{"compound": "amorphous SiO2 surface bearing 4.1 Si-CH3 groups per square nanometer", "system": "etch step (*O)2Si(CH3)2 + HF(g) → (*O)SiF(CH3)2 + *OH (HF breaking the Si-O back bond), fourfold-coordinated Si, initially 1.64/1.65 Å from its O neighbors and 1.84/1.85 Å from its C neighbors, 1.65 Å bond dissociates, 1.45 nm² simulation cell", "method": "r2SCAN+rVV10", "remark": "one patch of a glass that a learned potential made; one site of one small amorphous model", "highest occupied level of the slab (before the step, relative to vacuum) [eV]": -7.25, "lowest unoccupied level of the slab (before the step, relative to vacuum) [eV]": -1.11, "change in the cell's outward dipole (at the transition state, from the surface before the step) [e Å]": 0.13}